Formula & System & Theory & Remark & Result \\
\hline
one additional C atom incorporated in an amorphous Ru$_{70}$Ta$_{30}$ matrix & in one cell, at the highest saddle of the easiest endless path, with nearby atoms Ru 1.97, Ru 2.05, Ru 2.08, Ta 2.13, Ru 2.15, Ru 2.36 Å away, without zero-point energy & PBEsol on rescaled r2SCAN geometries & not checked against measurements; for H in metallic glasses such barriers are mostly above the measured ones; a learned potential made the glass & activation energy of permeation (per atom, from diamond) 1.08 eV; activation energy of diffusion 1.07 eV \\
one additional O atom incorporated in an amorphous Ni$_{50}$Zr$_{50}$ matrix & in one cell, at the highest saddle of the easiest endless path, with nearby atoms Ni 1.99, Zr 2.08, Zr 2.21, Zr 2.46, Zr 2.50 Å away, without zero-point energy & r2SCAN & not checked against measurements; for H in metallic glasses such barriers are mostly above the measured ones; a learned potential made the glass & activation energy of permeation (per atom, from triplet O2 gas) -3.61 eV \\
an extra C atom in amorphous Ru37Ta37N26 & in one cell, at the highest saddle of the easiest endless path, with nearby atoms Ru 1.86, Ru 1.87, Ta 2.10, Ru 2.18 Å away, without zero-point energy & PBEsol on rescaled r2SCAN geometries & not checked against measurements; an unconverged hop may be higher; for H in metallic glasses such barriers are mostly above the measured ones; a learned potential made the glass & activation energy of permeation (per atom, from diamond) 1.89 eV; activation energy of diffusion 2.24 eV \\
one additional H atom incorporated in an amorphous Ru$_{70}$Ta$_{30}$ matrix & in one cell, at the highest saddle of the easiest endless path, with nearby atoms Ru 1.74, Ta 2.07, Ta 2.15, Ta 2.49 Å away, without zero-point energy & PBEsol on rescaled r2SCAN geometries & the same calculation in r2SCAN missed its lab check on diffusion barriers; for H in metallic glasses such barriers are mostly above the measured ones; a learned potential made the glass & activation energy of permeation (per atom, from H2 gas) 0.09 eV; activation energy of diffusion 0.50 eV \\